Computed values

Crystal	Case	Method	Smallest-magnitude principal value of the ¹³C hyperfine tensor [MHz]	¹³C hyperfine tensor eigenvalue with the second-largest absolute value [MHz]	¹³C hyperfine tensor eigenvalue with the largest absolute value [MHz]	Core contribution to A$_{iso}$(¹³C) [MHz]
4H-silicon carbide	Ni$_\text{Si}$, 4H polytype, charge 0, spin 1, on the hexagonal site of Si, about Cs symmetry, nucleus: C with 4 Si at 1.88 to 1.89 Å, 4.74 Å from the atom with the most spin, mean of 2 alike	HSE	3.81	3.86	7.26	-0.98